{"compound": "ThZrBi", "space_group": "I4/mmm, No. 139", "method": "r2SCAN+rVV10", "theoretical density [g/cm3]": 10.52, "decomposition energy ΔEd (compound minus competing phases) [meV atom⁻¹]": 10, "atomization energy per atom [eV atom⁻¹]": 5.48, "total density of states (TDOS) at EF [per eV per atom]": 0.73}
{"compound": "La6RhBi3Se2", "space_group": "C2/m", "method": "r2SCAN meta-GGA", "theoretical density [g/cm3]": 7.31, "decomposition energy ΔEd (compound minus competing phases) [meV atom⁻¹]": 68, "atomization energy per atom [eV atom⁻¹]": 4.89, "total density of states (TDOS) at EF [per eV per atom]": 0.40}
{"compound": "orthorhombic HfMo2O8", "method": "r2SCAN meta-GGA", "theoretical density [g/cm3]": 4.20, "decomposition energy ΔEd (compound minus competing phases) [meV atom⁻¹]": -7, "atomization energy per atom [eV atom⁻¹]": 6.22}
{"compound": "NiTe2O5", "space_group": "C2/c", "method": "r2SCAN+U", "theoretical density [g/cm3]": 5.05, "decomposition energy ΔEd (compound minus competing phases) [meV atom⁻¹]": 15, "experiment": "NiTe2O5 (Pnma): density = 5.71 g/cm³ (single crystal)"}
{"compound": "Li4BaSb2", "space_group": "R-3m, No. 166", "method": "r2SCAN+rVV10", "theoretical density [g/cm3]": 3.95, "decomposition energy ΔEd (compound minus competing phases) [meV atom⁻¹]": -13, "atomization energy per atom [eV atom⁻¹]": 2.96}
{"compound": "Na2Mg7", "space_group": "P-3m1, No. 164", "method": "r2SCAN+rVV10", "theoretical density [g/cm3]": 1.63, "decomposition energy ΔEd (compound minus competing phases) [meV atom⁻¹]": 48, "atomization energy per atom [eV atom⁻¹]": 1.62, "total density of states (TDOS) at EF [per eV per atom]": 0.43}
{"compound": "Ti9In4C6", "space_group": "P3m1", "method": "r2SCAN meta-GGA", "theoretical density [g/cm3]": 6.02, "decomposition energy ΔEd (compound minus competing phases) [meV atom⁻¹]": 21, "atomization energy per atom [eV atom⁻¹]": 5.95, "total density of states (TDOS) at EF [per eV per atom]": 0.33}
{"compound": "layered LiCoO2", "space_group": "R-3m, No. 166", "method": "r2SCAN meta-GGA", "theoretical density [g/cm3]": 5.11, "decomposition energy ΔEd (compound minus competing phases) [meV atom⁻¹]": -60, "atomization energy per atom [eV atom⁻¹]": 4.73, "experiment": "density = 5.1 g/cm³ (layered, theoretical density)"}
{"compound": "KSi3As2P", "space_group": "Pbam, No. 55", "method": "r2SCAN meta-GGA", "theoretical density [g/cm3]": 2.89, "decomposition energy ΔEd (compound minus competing phases) [meV atom⁻¹]": 11, "atomization energy per atom [eV atom⁻¹]": 3.76}
{"compound": "(NH4)3CuAl4(NH3)F16", "space_group": "P1", "method": "r2SCAN meta-GGA", "theoretical density [g/cm3]": 2.67, "decomposition energy ΔEd (compound minus competing phases) [meV atom⁻¹]": 36, "atomization energy per atom [eV atom⁻¹]": 4.25}
{"compound": "Ti9C8", "space_group": "R-3", "method": "r2SCAN meta-GGA", "theoretical density [g/cm3]": 4.77, "decomposition energy ΔEd (compound minus competing phases) [meV atom⁻¹]": -6, "atomization energy per atom [eV atom⁻¹]": 7.06, "total density of states (TDOS) at EF [per eV per atom]": 0.19}
{"compound": "Zr18O4N17", "space_group": "C2/m", "method": "r2SCAN meta-GGA", "theoretical density [g/cm3]": 6.79, "decomposition energy ΔEd (compound minus competing phases) [meV atom⁻¹]": 74, "atomization energy per atom [eV atom⁻¹]": 7.14, "total density of states (TDOS) at EF [per eV per atom]": 0.29}
{"compound": "Li2CaSiO4", "space_group": "I-42m, No. 121", "method": "r2SCAN+rVV10", "theoretical density [g/cm3]": 3.00, "decomposition energy ΔEd (compound minus competing phases) [meV atom⁻¹]": -26, "atomization energy per atom [eV atom⁻¹]": 5.66}
{"compound": "ThHfO4", "space_group": "I4_1/a, No. 88", "method": "r2SCAN meta-GGA", "theoretical density [g/cm3]": 9.78, "decomposition energy ΔEd (compound minus competing phases) [meV atom⁻¹]": 81, "atomization energy per atom [eV atom⁻¹]": 7.87}
{"compound": "Na2YIO6", "space_group": "P2_1/c, No. 14", "method": "r2SCAN meta-GGA", "theoretical density [g/cm3]": 4.75, "decomposition energy ΔEd (compound minus competing phases) [meV atom⁻¹]": -39, "atomization energy per atom [eV atom⁻¹]": 4.31}
{"compound": "TaNb2Pb", "space_group": "P4/nmm, No. 129", "method": "r2SCAN meta-GGA", "theoretical density [g/cm3]": 11.27, "atomization energy per atom [eV atom⁻¹]": 5.81, "total density of states (TDOS) at EF [per eV per atom]": 0.896}
{"compound": "BaCo2B2", "space_group": "I4/mmm", "method": "r2SCAN meta-GGA", "theoretical density [g/cm3]": 6.16, "decomposition energy ΔEd (compound minus competing phases) [meV atom⁻¹]": 12, "atomization energy per atom [eV atom⁻¹]": 5.00, "total density of states (TDOS) at EF [per eV per atom]": 0.34}
{"compound": "Cs3Ga6IrS12", "space_group": "R3", "method": "r2SCAN meta-GGA", "theoretical density [g/cm3]": 3.10, "atomization energy per atom [eV atom⁻¹]": 3.75}
{"compound": "Ni4Al3Si", "space_group": "P2_1, No. 4", "method": "r2SCAN meta-GGA", "theoretical density [g/cm3]": 6.07, "decomposition energy ΔEd (compound minus competing phases) [meV atom⁻¹]": 1, "total density of states (TDOS) at EF [per eV per atom]": 0.26}
{"compound": "ScBi", "space_group": "P63/mmc", "method": "r2SCAN+rVV10", "theoretical density [g/cm3]": 7.73, "decomposition energy ΔEd (compound minus competing phases) [meV atom⁻¹]": -187, "atomization energy per atom [eV atom⁻¹]": 4.24, "total density of states (TDOS) at EF [per eV per atom]": 0.20}
{"compound": "IrSi23O47F", "space_group": "Amm2, No. 38", "method": "r2SCAN0", "theoretical density [g/cm3]": 4.78, "decomposition energy ΔEd (compound minus competing phases) [meV atom⁻¹]": 173}
{"compound": "ScMoN2", "space_group": "P6_3/mmc, No. 194", "method": "r2SCAN meta-GGA", "theoretical density [g/cm3]": 6.72, "decomposition energy ΔEd (compound minus competing phases) [meV atom⁻¹]": 129, "atomization energy per atom [eV atom⁻¹]": 6.03, "total density of states (TDOS) at EF [per eV per atom]": 0.76}
{"compound": "RuSbI", "space_group": "P213", "method": "r2SCAN+rVV10", "theoretical density [g/cm3]": 8.53, "decomposition energy ΔEd (compound minus competing phases) [meV atom⁻¹]": 185, "atomization energy per atom [eV atom⁻¹]": 3.72}
{"compound": "4H-GaAs", "space_group": "P63mc", "method": "r2SCAN meta-GGA", "theoretical density [g/cm3]": 5.28, "decomposition energy ΔEd (compound minus competing phases) [meV atom⁻¹]": 5, "atomization energy per atom [eV atom⁻¹]": 3.30, "experiment": "GaAs (F-43m): cohesive energy = 3.372 eV per atom (atomization energy per formula unit); GaAs (cubic, F-43m): density = 5.32 g/cm³ (298 K)"}
{"compound": "Zn6Hf7N14", "space_group": "P3, No. 143", "method": "r2SCAN meta-GGA", "theoretical density [g/cm3]": 9.05, "decomposition energy ΔEd (compound minus competing phases) [meV atom⁻¹]": 144, "atomization energy per atom [eV atom⁻¹]": 5.52, "total density of states (TDOS) at EF [per eV per atom]": 0.41}
{"compound": "Al2SnSe4", "space_group": "Cccm, No. 66", "method": "GGA-PBEsol", "theoretical density [g/cm3]": 4.67, "decomposition energy ΔEd (compound minus competing phases) [meV atom⁻¹]": 20}
{"compound": "Mg5InAl9Te20", "space_group": "I-4, No. 82", "method": "r2SCAN+rVV10", "theoretical density [g/cm3]": 4.43, "decomposition energy ΔEd (compound minus competing phases) [meV atom⁻¹]": 0, "atomization energy per atom [eV atom⁻¹]": 3.41}
{"compound": "KV5Se8", "space_group": "C2/m", "method": "r2SCAN meta-GGA", "theoretical density [g/cm3]": 5.18, "decomposition energy ΔEd (compound minus competing phases) [meV atom⁻¹]": 4, "atomization energy per atom [eV atom⁻¹]": 4.24, "total density of states (TDOS) at EF [per eV per atom]": 0.21}
{"compound": "InSnI3", "space_group": "Pnma, No. 62", "method": "r2SCAN meta-GGA", "theoretical density [g/cm3]": 4.98, "decomposition energy ΔEd (compound minus competing phases) [meV atom⁻¹]": 16, "atomization energy per atom [eV atom⁻¹]": 2.41}
{"compound": "MgWN2", "space_group": "P6_3/mmc, No. 194", "method": "r2SCAN meta-GGA", "theoretical density [g/cm3]": 10.13, "atomization energy per atom [eV atom⁻¹]": 5.89}
{"compound": "Ni2CuAl3", "space_group": "Cmmm", "method": "r2SCAN meta-GGA", "theoretical density [g/cm3]": 6.00, "decomposition energy ΔEd (compound minus competing phases) [meV atom⁻¹]": 12, "atomization energy per atom [eV atom⁻¹]": 4.54, "total density of states (TDOS) at EF [per eV per atom]": 0.28}
{"compound": "KCuAu4", "space_group": "Cmmm", "method": "r2SCAN meta-GGA", "theoretical density [g/cm3]": 12.21, "decomposition energy ΔEd (compound minus competing phases) [meV atom⁻¹]": 8, "atomization energy per atom [eV atom⁻¹]": 3.29, "total density of states (TDOS) at EF [per eV per atom]": 0.22}